DFT results

formula; space group; system; method; result
CsK₄GeO₃(NH)(NH₂); P1; gap: HSE06, wavelength: 589, thickness: 500; r2SCAN with independent particles and HSE06's gap; "spread of the onset of absorption between polarisations 0.93 eV; absorption coefficient at 589 nm 0.00 per μm; limiting solar efficiency of a film 500 nm thick 0.0 %; electronic permittivity by independent particles 2.85; Abbe number 33.0"
Ca₂SnI₃; P3m1; gap: HSE06, wavelength: 589, thickness: 500; r2SCAN+rVV10 with independent particles and HSE06's gap; "spread of the onset of absorption between polarisations 0.71 eV; absorption coefficient at 589 nm 7.23 per μm; limiting solar efficiency of a film 500 nm thick 20.2 %; electronic permittivity by independent particles 6.11"
orthorhombic indium vanadate; -; gap: HSE06, wavelength: 589, thickness: 500; r2SCAN+rVV10 with independent particles and HSE06's gap; "spread of the onset of absorption between polarisations 0.13 eV; absorption coefficient at 589 nm 0.00 per μm; limiting solar efficiency of a film 500 nm thick 0.0 %; electronic permittivity by independent particles 4.04; Abbe number 27.2"
Cs₂AuI; Fm-3m; gap: G0W0, wavelength: 589, thickness: 500; r2SCAN with independent particles and G0W0's gap; "spread of the onset of absorption between polarisations 0.00 eV; absorption coefficient at 589 nm 0.00 per μm; limiting solar efficiency of a film 500 nm thick 0.0 %; electronic permittivity by independent particles 3.57; Abbe number 22.9"
InGaS₃; Cmc2₁; gap: G0W0, wavelength: 589, thickness: 500; r2SCAN with independent particles and G0W0's gap; "spread of the onset of absorption between polarisations 0.24 eV; absorption coefficient at 589 nm 0.00 per μm; limiting solar efficiency of a film 500 nm thick 2.5 %; electronic permittivity by independent particles 5.86; Abbe number 15.1"
SnNbO₃F; P2₁/c; gap: HSE06, wavelength: 589, thickness: 500; r2SCAN with independent particles and HSE06's gap; "spread of the onset of absorption between polarisations 0.22 eV; absorption coefficient at 589 nm 0.00 per μm; limiting solar efficiency of a film 500 nm thick 3.9 %; electronic permittivity by independent particles 4.92; Abbe number 13.1"
Cs₅GeO₃(NH)(NH₂); C2/m; gap: HSE06, wavelength: 589, thickness: 500; r2SCAN with independent particles and HSE06's gap; "spread of the onset of absorption between polarisations 0.57 eV; absorption coefficient at 589 nm 0.00 per μm; limiting solar efficiency of a film 500 nm thick 0.7 %; electronic permittivity by independent particles 3.06; Abbe number 27.5"
Mn2SiO4; Fddd; gap: HSE06, wavelength: 589, thickness: 500; r2SCAN with independent particles and HSE06's gap; "spread of the onset of absorption between polarisations 0.40 eV; absorption coefficient at 589 nm 0.00 per μm; limiting solar efficiency of a film 500 nm thick 0.1 %; electronic permittivity by independent particles 3.41; Abbe number 36.9"